At the PBEsol level, As7 Ga5 In2 [R3m] shows a V/N of 24.2 Å^3/atom.